Simulation summary

Formula; Space group; System; Functional; Result
SrHSBr; P63mc; (11-20) surface, 11.7 Å thick layer; DFT-HSE06; calculated band gap 4.74 eV
Zn4CdS4Se; I-4m2; -; PET-MAD-S 1.6 (machine-learned potential); compression modulus 69 GPa
Cu9Ag; P4/m; (110) surface, 12.2 Å thick layer; DFT-PBEsol; E_vac − E_F 4.42 eV
W2Nb2STe7; P3m1; neutral niobium-on-tungsten antisite defect (next to 3 S and 3 Te), 36-atom supercell, referenced to the pure elements; rVV10; formation enthalpy -1.63 eV